1. CInTi2 MAX phase: DFT-r2SCAN bulk modulus B_0 138 GPa [lab value: bulk modulus 148 GPa (MAX phase)]
2. monoclinic GdO4Ru [#15]: DFT-r2SCAN bulk modulus B_0 164 GPa
3. orthorhombic Cu2InS3 [#43]: r²SCAN+rVV10 bulk modulus B_0 82 GPa
4. triclinic CrMn2O9Pb2 [#2]: r²SCAN+U bulk modulus B_0 68 GPa
5. trigonal LiSScSe [#156]: DFT-r2SCAN bulk modulus B_0 51 GPa
6. orthorhombic Ag3Ba3In [#63]: DFT-r2SCAN bulk modulus B_0 30 GPa
7. Ho2O3 [Ia-3]: r²SCAN+rVV10 bulk modulus B_0 163 GPa [lab value: bulk modulus 133.7 GPa (Mn2O3 type, polycrystal, 298 K, isothermal, resonance)]
8. orthorhombic Hg2O5Te [#33]: DFT-r2SCAN bulk modulus B_0 87 GPa
9. CaGeN [P4/nmm]: DFT-r2SCAN bulk modulus B_0 89 GPa
10. half-Heusler TiPdSn [F-43m]: r²SCAN+rVV10 bulk modulus B_0 136 GPa
11. trigonal C2Na2Pt [#164]: r²SCAN+rVV10 bulk modulus B_0 58 GPa
12. brownmillerite Al2Ca2O5: DFT-r2SCAN bulk modulus B_0 155 GPa
13. tetragonal CdMg14O16Zn [#123]: DFT-r2SCAN bulk modulus B_0 166 GPa
14. monoclinic Cu3O4Ti [#10]: r²SCAN+U bulk modulus B_0 145 GPa
15. tetragonal Pb2Rh [#140]: DFT-r2SCAN bulk modulus B_0 92 GPa
16. cubic Cu6MoS8Sn [#216]: DFT-r2SCAN bulk modulus B_0 64 GPa
17. orthorhombic AuCaGa [#62]: DFT-PBEsol bulk modulus B_0 73 GPa
18. tetragonal Al2GaTa [#139]: DFT-r2SCAN bulk modulus B_0 145 GPa
19. orthorhombic AlPSZn [#25]: r²SCAN+rVV10 bulk modulus B_0 83 GPa
20. HoPtSb [F-43m]: r²SCAN+rVV10 bulk modulus B_0 116 GPa
21. monoclinic Ba3LaO4 [#12]: r²SCAN+rVV10 bulk modulus B_0 88 GPa
22. Sc6AsS5 [C2/m]: DFT-r2SCAN bulk modulus B_0 103 GPa
23. monoclinic P8Sr5 [#12]: DFT-r2SCAN bulk modulus B_0 49 GPa
24. FeCo3Al2 [P-3m1]: DFT-r2SCAN bulk modulus B_0 192 GPa